Computed values

Task: estimate the transition-state theory on r²SCAN+rVV10 with RPBE's prefactor result for a single Pt adatom at a close-packed step of Ni(100) (remark: this method missed its lab check on barriers; the prefactor is assumed, and may be tenfold off).
Answer: rate per path of hopping along the step's foot (25 °C) 3300 s⁻¹, rate per path of hopping along the step's foot (100 °C) 200000 s⁻¹, rate per path of hopping along the step's foot (250 °C) 2.1e+07 s⁻¹ and rate per path of hopping along the step's foot (400 °C) 2.7e+08 s⁻¹